Within r²SCAN+rVV10, a SrO (100)/Bi4Ge3O12 (100) junction is found to have a work of separation W_sep of 1.21 J/m2, a shortest film–substrate distance of 1.78 angstrom and an interface dipole barrier of -2.30 eV. a LaNi2 (100)/Nb3Al2C (100) junction was studied in r²SCAN+rVV10, where its work of separation W_sep equals 3.52 J/m2, its shortest film–substrate distance equals 1.92 angstrom and its contact potential difference equals -1.03 eV. Within r²SCAN+rVV10, a CdF2 (110)/AlN (11-20) junction is found to have a work of separation W_sep of 2.09 J/m2, a shortest film–substrate distance of 1.74 angstrom and an interface dipole barrier of -0.0216 eV. Within r²SCAN+rVV10, a RbTmO2 (10-14)/InGaN2 (010) [wurtzite (10-10)] junction is found to have a work of separation W_sep of 1.03 J/m2, a shortest film–substrate distance of 2.19 angstrom and an interface dipole barrier of -3.01 eV. Within r²SCAN+rVV10, a TiSe2 (0001)/HfN (100) junction is found to have a work of separation W_sep of 1.96 J/m2, a shortest film–substrate distance of 2.70 angstrom and a contact potential difference of 3.45 eV. Within r²SCAN+rVV10, a Lu (10-10)/cubic ZnS (100) junction (remark: this method failed a lab check: work of separation) is found to have a work of separation W_sep of 2.82 J/m2. Within r²SCAN+rVV10, R-3c TeO3(01-12) on P63mc GaN(10-10) is found to have a work of separation W_sep of 1.90 J/m2, a shortest film–substrate distance of 1.80 angstrom and an interface dipole barrier of 2.97 eV. Within r²SCAN+rVV10, a hexagonal Co (10-10)/BeTe (110) junction (remark: this method failed a lab check: work of separation) is found to have a work of separation W_sep of 1.39 J/m2. Fd-3m Ge(110) on Fd-3m Gd2Ti2O7(110) was studied in r²SCAN+rVV10, where its work of separation W_sep equals 0.808 J/m2, its shortest film–substrate distance equals 1.90 angstrom and its interface dipole barrier equals 1.34 eV. Within r²SCAN+rVV10, a SrTiO3 (110)/Bi2O2Se (103) junction is found to have a work of separation W_sep of 1.18 J/m2, a shortest film–substrate distance of 1.87 angstrom and an interface dipole barrier of -0.0509 eV. a NaF (100)/Rb2PbCl6 (100) junction was studied in r²SCAN+rVV10, where its work of separation W_sep equals 0.154 J/m2, its shortest film–substrate distance equals 2.85 angstrom and its interface dipole barrier equals -0.186 eV. a MgO (100)/Li2AgSb (100) junction was studied in r²SCAN+rVV10, where its work of separation W_sep equals 0.731 J/m2, its shortest film–substrate distance equals 1.92 angstrom and its interface dipole barrier equals -1.25 eV. Within r²SCAN+rVV10, a ZrSiO4 (110)/BaSb2O6 (11-20) junction is found to have a work of separation W_sep of 1.43 J/m2, a shortest film–substrate distance of 1.62 angstrom and an interface dipole barrier of 0.462 eV. Within r²SCAN+rVV10, a La2O2Se (01-11)/SiGe (110) junction is found to have a work of separation W_sep of 1.14 J/m2, a shortest film–substrate distance of 1.69 angstrom and an interface dipole barrier of -1.67 eV. Within r²SCAN+rVV10, a La4Ti3O12 (10-14)/AlInP2 (001) [zincblende (100)] junction is found to have a work of separation W_sep of 1.05 J/m2, a shortest film–substrate distance of 2.11 angstrom and an interface dipole barrier of -1.29 eV. Within r²SCAN+rVV10, a Sc2Te3 (001)/MgSiAs2 (101) junction is found to have a work of separation W_sep of 0.591 J/m2, a shortest film–substrate distance of 2.64 angstrom and an interface dipole barrier of 0.187 eV. Within r²SCAN+rVV10, a VN (100)/CoAsS (010) junction (remark: this method failed a lab check: work of separation) is found to have a work of separation W_sep of 1.11 J/m2. R3c LiNbO3(11-20) on P-1 HfZrO4(110) [baddeleyite (110)] was studied in r²SCAN+rVV10, where its work of separation W_sep equals 2.11 J/m2, its shortest film–substrate distance equals 2.00 angstrom and its interface dipole barrier equals 1.25 eV. a Nb5Si3 (110)/BaTe (100) junction, coincidence cell 2 was studied in r²SCAN+rVV10 (remark: this method failed a lab check: work of separation), where its work of separation W_sep equals 1.38 J/m2. a Ti5Si3 (10-10)/AlSb (110) junction was studied in r²SCAN+rVV10 (remark: this method failed a lab check: work of separation), where its work of separation W_sep equals 2.20 J/m2. Within r²SCAN+rVV10, an Au (110)/perovskite CaSnO3 (001) junction (remark: this method failed a lab check: work of separation) is found to have a work of separation W_sep of 1.18 J/m2. Within r²SCAN+rVV10, an AlN (11-20)/FeAs2 (010) junction, coincidence cell 3 is found to have a work of separation W_sep of 1.30 J/m2, a shortest film–substrate distance of 1.88 angstrom and an interface dipole barrier of -0.950 eV. Within r²SCAN+rVV10, a TaB2 (0001)/Pt6Si5 (001) junction is found to have a work of separation W_sep of 4.79 J/m2, a shortest film–substrate distance of 2.48 angstrom and a contact potential difference of -0.137 eV. a Se (10-10)/As2O5 (101) junction was studied in r²SCAN+rVV10, where its work of separation W_sep equals 0.467 J/m2, its shortest film–substrate distance equals 1.73 angstrom and its interface dipole barrier equals -1.33 eV.